According to ωB97M-V//r²SCAN+rVV10, the reaction Ba* + F* + HI(g) → BaI* + HF(g) at a top Ba atom (originally bonded to 7 F) on BaF₂(111) (1.48 nm² surface cell) (remark: not checked against measurements) has a reaction energy of the ligand's uptake of -0.42 eV.